Calculated properties

In₃Al₂N₃As₂ (#160) by HSE06 => calculated band gap 0.00 eV
Al₂NP (#31), at a pressure of 12 GPa by MS2 => calculated band gap 0.45 eV
MoTaNb₂C₂ (#156) by HSE06 => calculated band gap 0.00 eV
LaPt₂CuSi₂ (#164) by r2SCAN+SOC => calculated band gap 0.00 eV
LaAgCdSb₂ (#156) by HSE06 => calculated band gap 0.55 eV
AgHS (#39), ε_biax = -1.5% in the (100) plane by HSE06+D3 => calculated band gap 3.01 eV
AlB₂N₃ (#119) by GW (G0W0 from HSE06) => calculated band gap 5.08 eV
ordered Mo₀.₅W₀.₅Co₃ (#65) by LDA => calculated band gap 0.00 eV
Ti₃Sn (#221) by OFR2 => calculated band gap 0.00 eV
MgAgGaTe3 (Cm) by DD-RSH-CAM => calculated band gap 1.25 eV
Li₄HfPtO₆ (#5) by DD-RSH-CAM => calculated band gap 5.66 eV
CV2 (P-3m1), -2.4% uniaxial strain along [11-20] by MS-B86bl => calculated band gap 0.00 eV [measured: unstrained VC0.5 (alloy, orthorhombic, Pbcn): band gap = 0 eV (a metal, no gap)]
Ag2AlBS4 (I-4), -1.5% biaxial strain in the (001) plane by HSE06 => calculated band gap 3.29 eV
HfZrIn (#129) by HSE06 => calculated band gap 0.00 eV
La₄NiPt₃Si₄ (#5) by PBEsol+DMFT => calculated band gap 0.00 eV
HfPt₂Au (#139) by HISS+SOC => calculated band gap 0.00 eV
K₃RbTl₄S₄ (#156) by PBEsol => calculated band gap 1.53 eV
Fr2AgInCl6 (Fm-3m) by HISS => calculated band gap 3.11 eV
Pd₃Sn (#166) by TM => calculated band gap 0.00 eV
Zr3RhAl3Sn2 (P-62m) by LDA => calculated band gap 0.00 eV
RbTlGeCl5Br (Imm2) by r2SCAN => calculated band gap 1.97 eV
Co₂NiAl (#123), -3% axial strain in the [110] direction by LDA => calculated band gap 0.00 eV
Cd2Mg2SeTe3 (P3m1) by HSE06 => calculated band gap 2.02 eV
Hf3Se2 (I4/mmm), +1.5% uniaxial strain along [110] by r2SCAN+D3(BJ) => calculated band gap 0.00 eV
In3GaN4 (P-43m) by mBEEF => calculated band gap 0.27 eV
K₂PbHfTe₄ (#10), at a pressure of 1 GPa by PBEsol => calculated band gap 0.21 eV
antimony trioxide (Sb₂O₃) (#14), ε_biax = -1.2% in the (010) plane by GW (G0W0 from HSE06) => calculated band gap 3.71 eV [measured: unstrained Sb2O3 (senarmontite, Fd-3m): band gap = 4.2 eV]
Mg2SiO4 (Fd-3m) by PBE0-1/3 => calculated band gap 8.66 eV [measured: Mg2SiO4 (forsterite, Pnma): band gap = 8.7 eV (300 K, normal-incidence specular reflectance)]
Rb₄ZnSb₂ (#166), lattice parameters set to K₄ZnSb₂ values by HSE06 => calculated band gap 1.55 eV
alpha-bismuth oxide (#14), ε_biax = +1.6% in the (001) plane by B3LYP => calculated band gap 3.83 eV [measured: unstrained Bi2O3 (α, monoclinic, P21/c): band gap = 2.85 eV]
LiAgAl₂Se₄ (#121), shear strain of +5.4% between the [110] and [001] directions by HSE06 => calculated band gap 2.54 eV
InGaAl₂N₄ (#166), -3% axial strain in the [0001] direction by HSE06 => calculated band gap 3.46 eV